Simulation summary

Q: What does GLLB-SC give for tetragonal CuInSiS₄ in #82?
A: The band gap calculated with the GLLB-SC functional is 3.34 eV.